r2SCAN with HSE06 band edges predicts that La at the Ba position (LaBa) in tetragonal perovskite BTO (remark: the perfect host is probably unstable at 0 K; a further charge may be stable; this method missed its lab check) has a highest stable charge of 1 e and a lowest stable charge of 0.00 e. hybrid DFT (HSE06) gives an interstitial Ru atom (Ru(i)) in zinc-blende aluminum phosphide (remark: a lower state may be missing; a further charge may be stable; this method missed its lab check) a highest stable charge of 2 e.